DFT results

crystal; space group; method; bulk modulus B0 [GPa]
CaBe2N2; I4/mcm; GGA-PBEsol; 118
Sc6Ni3Bi4; P-4m2; r²SCAN+rVV10; 88
Mn3Fe2CoNi3; P4mm; r²SCAN; 157
TaNiB; Pnma; r²SCAN; 291
Sr2InSbO6; P21/c; r²SCAN; 153
HfRuRh2In2; Cmmm; r²SCAN; 185
Na2FeAlO4; P41; r²SCAN+U; 77
strontium tetrafluoroborate; P-4n2; r²SCAN; 13
Ge2Si2O7; C2/c; r²SCAN; 26
IrPtBe2; Fm-3m; r²SCAN; 256
Ti2Ni8IrPtAl4; Pmmm; r²SCAN; 202
TaReOsAl; F-43m; r²SCAN; 276